| compound | space group | case | theory | remark | result |
|---|---|---|---|---|---|
| monoclinic Zn$_2$Cd$_4$Se$_3$Te$_3$ | Cm | - | r2SCAN meta-GGA | - | E$_f$ -0.66 eV atom⁻¹ |
| trigonal Cs$_2$YScS$_4$ | P-3m1 | - | DFT (PBEsol) | - | volume per atom 26.4 Å3/atom |
| SrCaNb2O6 | I-42m | - | r2SCAN meta-GGA | - | E$_f$ -3.10 eV atom⁻¹ |
| trigonal Na$_2$MoF$_6$ | P-31m | - | MS1 | doubtful: it includes the strain energy of another functional's geometry | E$_f$ -2.62 eV atom⁻¹ |
| monoclinic Ag$_2$HgSiSSe$_3$ | Cm | - | DFT (PBEsol) | - | strong-absorption onset (α = 10 μm⁻¹) 1.588 eV; reflectance at 589 nm 31.29 %; real part of the complex refractive index at 589 nm 3.261; extinction coefficient k at 589 nm 0.910; real part of the complex refractive index at 193 nm 1.914; extinction coefficient k at 193 nm 1.781 |
| orthorhombic PtNO$_2$F$_6$ | Cmmm | external pressure of 2 GPa | r2SCAN+D3(BJ) | - | volume per atom 11.7 Å3/atom |
| Ta6Mo | I4/mmm | at 1.5 GPa | r2SCAN meta-GGA | - | volume per atom 17.6 Å3/atom |
| V2W2Mo3 | C2/m | - | DFT (PBEsol) | - | volume per atom 14.8 Å3/atom |
| trigonal CaK$_2$Se$_2$ | P-3m1 | (10-10) plane strained biaxially by +1.6% | DFT-LDA | - | volume per atom 29.5 Å3/atom |
| SrAuSi2 | Cmcm | - | MS1 | - | D(E) averaged from about 0.2 eV below to about 0.2 eV above E$_F$ 0.331 states/eV per atom |
| triclinic MgGaAlSe$_2$TeS | P1 | - | DFT-LDA | doubtful: it includes the strain energy of another functional's geometry | E$_f$ -0.82 eV atom⁻¹ |
| C30H12S4 | P-1 | - | rVV10 | - | E$_f$ -0.02 eV atom⁻¹ |
| tetragonal Tl$_4$Bi$_3$Sb | I4/mmm | - | DFT (PBEsol) | - | calculated density 10.97 g/cm³; mean nearest-neighbour distance 3.341 Å; cell length a 6.682 Å; lattice parameter c 10.62 Å; average of the 12 shortest interatomic distances from the Tl site 3.482 Å |
| monoclinic TaNbN | Cm | (001) plane strained biaxially by +0.75% | PET-OMAD-S (machine-learned potential) | - | volume per atom 13.3 Å3/atom |
| Hf$_2$CSe MAX phase | - | - | SCAN | - | volume per atom 15.6 Å3/atom |
| rhombohedral Ta$_2$NbMo$_3$ | R-3m | - | DFT-LDA | - | D(E) averaged from about 0.2 eV below to about 0.2 eV above E$_F$ 0.776 states/eV per atom |